Simulation summary

[PW91] HfTi3Si4 (Pmmm, orthorhombic), +2.25% shear, axes [001] and [100]: electronic density of states near the Fermi level (within about 0.2 eV) = 0.553 states/eV per atom
[DFT-LDA] AgSbTeSe (R3m, rhombohedral) (remark: doubtful): electronic density of states near the Fermi level (within about 0.2 eV) = 0.164 states/eV per atom
[DFT (PBE)] ZrTaF6 (Fm-3m, cubic): electronic density of states near the Fermi level (within about 0.2 eV) = 0.874 states/eV per atom
[rSCAN] MnFeNi2 (C2/m, monoclinic) (remark: not the ground state): electronic density of states near the Fermi level (within about 0.2 eV) = 0.940 states/eV per atom, avg. Fermi velocity vF = 2.914 10⁵ m/s, spin polarisation in the vicinity of the Fermi level = -68.06 %, largest local magnetic moment (spin contribution) = 3.439 Bohr magnetons
[DFT-LDA] InBi (R-3m, rhombohedral): electronic density of states near the Fermi level (within about 0.2 eV) = 0.546 states/eV per atom, relative energy E_rel (reference: P4/nmm structure) = 88.59 meV/atom
[PBE+rVV10L] WMo (R-3m, rhombohedral): electronic density of states near the Fermi level (within about 0.2 eV) = 0.798 states/eV per atom
[DFT (r2SCAN)] Mn3Fe3GaGe (P4mm, tetragonal), (001) in-plane biaxial strain of +2.25%: electronic density of states near the Fermi level (within about 0.2 eV) = 0.771 states/eV per atom, spin polarisation in the vicinity of the Fermi level = -65.59 %, largest local magnetic moment (spin contribution) = 3.044 Bohr magnetons
[DFT-LDA] Ag3Cu3Bi2 (Pmm2, orthorhombic), cell parameters taken from Ag3Cu3Sn2: electronic density of states near the Fermi level (within about 0.2 eV) = 0.278 states/eV per atom
[DFT (PBE)] SnGa2Te4, atomically thin sheet: electronic density of states near the Fermi level (within about 0.2 eV) = 0.299 states/eV per atom
[revPBE] Nb4MoN5 (R-3m) (remark: doubtful): electronic density of states near the Fermi level (within about 0.2 eV) = 0.496 states/eV per atom
[DFT (PBEsol)] Ge2Si (Fm-3m), on the lattice of Pt2Si: electronic density of states near the Fermi level (within about 0.2 eV) = 0.400 states/eV per atom, avg. Fermi velocity vF = 14.70 10⁵ m/s
[DFT (r2SCAN)] SrAl2NbO6 (I-42m, tetragonal): electronic density of states near the Fermi level (within about 0.2 eV) = 0.372 states/eV per atom
[PBEsol+D3] MgHg3SeTe3 (P4/mmm, tetragonal) (remark: doubtful): electronic density of states near the Fermi level (within about 0.2 eV) = 0.449 states/eV per atom
[DFT (PBEsol)] BaSrPt2As2 (P-3m1, trigonal), uniaxially strained by -1% along [11-20]: electronic density of states near the Fermi level (within about 0.2 eV) = 0.643 states/eV per atom, strain energy per atom = 0.842 meV/atom, uniaxial normal stress (compression negative) = -1.061 GPa
[DFT (PBEsol)] Au4InSn (R3, rhombohedral): electronic density of states near the Fermi level (within about 0.2 eV) = 0.291 states/eV per atom
[DFT (r2SCAN)] TiTaRu2 (P4/mmm, tetragonal): electronic density of states near the Fermi level (within about 0.2 eV) = 0.750 states/eV per atom, avg. Fermi velocity vF = 3.294 10⁵ m/s